Compound; Symmetry; System; Functional; Result
trigonal SrZn2N2; P-3m1; -; PBEsol; hole conductivity effective mass (directional harmonic mean) 0.192 m0
monoclinic In2Al2As2SbP; Pm; -2% (100) biaxial strain; PET-OMAD-S+D3(BJ) (machine-learned potential); "strain energy 5.201 meV per atom; half-trace of the in-plane stress tensor (compression negative) -1.668 GPa"
trigonal Hg2SSe; P3m1; -2.25% (0001) biaxial strain; PBE; lattice strain perpendicular to the (0001) planes 1.904 %
cubic Li3TlTe3; Pm-3m; -; PBE; ΔEf -0.50 eV atom⁻¹